Simulation summary

compound & symmetry & system & functional & remark & N↑ − N↓ in the atom's Voronoi cell [electrons] \\
\hline
hexagonal La2O3 & P-3m1 & interstitial H next to interstitial O, charge 0, spin 1/2, about Cs symmetry, nucleus: La with 8 O at 2.34 to 3.02 Å, 2.39 Å from the atom with the most spin & PBEsol on HSE06 geometries & this charge is never the stable one & -0.007 \\